wurtzite-derived Zn2SbN3(100) (Cmc21, No. 36), slab: large
functional: the study of adsorption in HSE06 (starting from r²SCAN+rVV10's structures)
HSE06 adsorption energy of O: 2.72 eV
HSE06 adsorption energy of S: 0.39 eV
HSE06 adsorption energy difference ΔE_O* − ΔE_S*: 2.33 eV

HfGeTe (P4/nmm, No. 129)
functional: r²SCAN+rVV10
surface energy weighted by Wulff facet area fractions: 0.61 J m-2
area fraction of the dominant facet family in the Wulff shape: 64 %
flatness of the equilibrium crystal habit: 3.86
Wulff shape elongation: 1
sphericity of the equilibrium crystal shape: 0.69
formation energy at a particle size of 5 nm: -0.630 eV/atom

Be12Cd3PoTe14 (Imm2, No. 44)
functional: r²SCAN+rVV10
E_f: -0.4 eV/atom

CuZn2AlSi2O8 (R3)
functional: DFT-HSE06
net spin moment: 0.0 μ_B/atom

AgMg3PdP3O12 (C2/c, No. 15)
functional: r²SCAN+rVV10
shear modulus of elasticity: 61 GPa
modulus of elasticity in tension: 158 GPa

NbMo3Co4Si4 (Cm)
functional: DFT-r2SCAN
incompressibility: 271 GPa

PtGe3O8 (P-421m, No. 113)
functional: DFT-r2SCAN
incompressibility: 252 GPa

PbBe3O4 (Ama2)
functional: DFT-r2SCAN
ε_elec from r2SCAN: 4.25

LaGa26As27 (F-43m)
functional: r²SCANh
net spin moment: 0.0 μ_B/atom

NaY2CuSe4 (Cmcm)
functional: DFT-r2SCAN
calculated smallest direct band-gap energy Eg,dir: 1.18 eV

Ga5Rh6Ta (Cmmm, No. 65)
functional: DFT-r2SCAN
E_f: -0.7 eV/atom

TlTa2Ti (P4/nmm, No. 129)
functional: DFT-r2SCAN
density ρ: 12.89 g/cm³
energy of cohesion: 5.58 eV/atom
electronic density of states at the Fermi level N(EF): 1.089 per eV per atom

Pr2NiO4 (I4/mmm)
functional: DFT-r2SCAN
E_f: -2.9 eV/atom

Cu3Sb (Cmcm)
functional: DFT-r2SCAN
density ρ: 7.43 g/cm³
energy of cohesion: 3.47 eV/atom
electronic density of states at the Fermi level N(EF): 0.291 per eV per atom

TlGa3N4 (I-42m), (102) surface
functional: DFT-r2SCAN
ionization potential: 5.7 eV

SbS(0001) (P-3m1, No. 164)
functional: r²SCAN+D4
specific surface energy: 0.1 J m-2